an O vacancy in amorphous In-Ga-Sn oxide (In:Ga:Sn = 1:1:1), mean over sites | HISS (remark: a learned potential made the glass; leaves out levels buried in the valence band, so may be too shallow; some of its traps are shallow in r2SCAN, and may ionise in a larger cell) | filled Kohn-Sham defect level relative to the conduction band minimum (charge 0) -1.82 eV
monoclinic ZrO₂, Nb incorporated on the Zr sublattice paired with a vacancy on the O sublattice (NbZr–VO), charge -2, spin 1/2, on the O site with 4 Zr at a mean 2.21 Å, about C1 symmetry, nucleus: Zr with 6 O at 2.11 to 2.24 Å, 3.12 Å from the atom with the most spin | PBEsol on HSE06 geometries (remark: hardly checked against measurements for such a metal; the isotropic part lacks core polarization) | axial ⁹¹Zr hyperfine coupling b (A∥ = a + 2b) 3.10 MHz